compound	space group	system	method	remark	result
ordered Rb1.5K0.5PdTeO5	Pmmn, no. 59	face: (2 1 1)	DFT (r2SCAN)	with most of the surface rearranged	share of the equilibrium shape on its main form of face 42 %; flatness of the equilibrium shape 1.44; elongation of the equilibrium shape 2.19; formation energy of a 5 nm particle -1.242 eV per atom
RbSc4Zr3N8	R-3m	-	DFT (r2SCAN)	-	share of the equilibrium shape on its main form of face 64 %; elongation of the equilibrium shape 1; sphericity of the equilibrium shape 0.66; formation energy of a 5 nm particle -1.774 eV per atom
Tl2Sr2TiNb2O10	Ccc2, no. 37	-	DFT (r2SCAN)	-	share of the equilibrium shape on its main form of face 83 %
La2O3	R-3m, no. 166	-	DFT (r2SCAN)	-	share of the equilibrium shape on its main form of face 60 %; flatness of the equilibrium shape 2.96; elongation of the equilibrium shape 1
ordered Rb0.5Li0.5Sn	P-1, no. 2	-	r²SCAN+rVV10	-	share of the equilibrium shape on its main form of face 32 %; flatness of the equilibrium shape 1.22; elongation of the equilibrium shape 1.35; sphericity of the equilibrium shape 0.88
CsY21Ni14Si14Cl14	P-3, no. 147	-	r²SCAN+rVV10	-	share of the equilibrium shape on its main form of face 86 %; flatness of the equilibrium shape 11.47; elongation of the equilibrium shape 1; sphericity of the equilibrium shape 0.41
SnGe2S5	P41212, no. 92	-	DFT (PBEsol)	with most of the surface rearranged	share of the equilibrium shape on its main form of face 90 %; elongation of the equilibrium shape 1; sphericity of the equilibrium shape 0.87
SnB4O7	Cc, no. 9	-	DFT (r2SCAN)	-	share of the equilibrium shape on its main form of face 56 %
YFe11Si	Imm2, no. 44	-	DFT (r2SCAN)	29% if the elements aren't told apart	share of the equilibrium shape on its main form of face 22 %
Ga2Cr5S8	C2/m	-	DFT (r2SCAN)	-	share of the equilibrium shape on its main form of face 57 %; flatness of the equilibrium shape 2.26
rock-salt MnN	-	-	DFT (r2SCAN)	100% if the elements aren't told apart	share of the equilibrium shape on its main form of face 67 %
Sc4AsS3	I4/mmm, no. 139	-	r²SCAN+rVV10	100% if the elements aren't told apart	share of the equilibrium shape on its main form of face 66 %